First-principles data

PET-OMat-S (machine-learned potential) predicts that SrCaSn₂Te₂S₂ [P2/m] (remark: doubtful: the cell and its end members may not have kept one structure) has a mixing enthalpy with respect to P2/m SrCaSn₂Te₄ and P2/m SrCaSn₂S₄ of 107.2 meV per atom.